{"compound": "substitutional fluorine impurity (F_O) in amorphous InGaZnO4 prepared by melt quenching at 270 K/ps", "system": "on the oxygen site formerly bound to gallium at 1.84 Å, zinc at 1.98 and 2.15 Å and indium at 2.20 Å", "method": "DFT-HSE06", "remark": "a learned potential made the glass; not checked against measurements; one site in one model", "(+/−) thermodynamic transition level below the conduction band edge [eV]": -0.40}